DFT results

Ti2KCs5O7 (space group Pc), (110)-oriented surface by r²SCAN => surface energy 0.34 J/m^2
InAc4Te3 (space group Pm-3m), (100)-oriented surface by r2SCAN+rVV10 => surface energy 0.62 J/m^2
Nb7Zr (space group Im-3m), (321)-oriented surface by r²SCAN => surface energy 2.25 J/m^2
BaSr3In5Ga3Ge15 (space group R3), (10-14) surface by r²SCAN (remark: perhaps lowered by a distortion) => surface energy 0.72 J/m^2
TlNbI3Br2Cl (space group Cc), (010) surface by r2SCAN+rVV10 => surface energy 0.15 J/m^2
BeGeN2 (space group Pna21), (210)-oriented surface by r²SCAN => surface energy 2.29 J/m^2
Sc8O7N (space group Pmmm), (011)-oriented surface by r²SCAN => surface energy 1.26 J/m^2
GaHfSb (space group P4/nmm), (001)-oriented surface by r2SCAN+rVV10 => surface energy 0.78 J/m^2